Computed values

## SrHf(BO<sub>3</sub>)<sub>2</sub> (R-3, no. 148), (01-12) surface
r²SCAN results
specific surface energy: 0.78 J m⁻²

## Li4Ca3Si2N6 (C2/m)
r²SCAN results
calculated density: 2.86 g cm⁻³
decomposition energy (negative if stable): 8 meV atom⁻¹
E<sub>coh</sub>: 4.53 eV atom⁻¹

## CuSi2N3 (Cmc21), (100) surface
r2SCAN+rVV10 results
remark: perhaps lowered by a distortion
specific surface energy: 1.82 J m⁻²

## Cs<sub>4</sub>Nb<sub>20</sub>S<sub>41</sub> (R3m, no. 160), (0001) surface
r2SCAN+rVV10 results
specific surface energy: 0.19 J m⁻²